First-principles data

1. Pb4Cd3S7 (lead cadmium sulfide) [Cm], H_{i}[0] center, 42-atom supercell: r2SCAN largest shift of a host atom 0.355 Å
2. Al2Ga6N5As3 [P1], H_{i}[0] center, 32-atom supercell: r2SCAN largest shift of a host atom 0.650 Å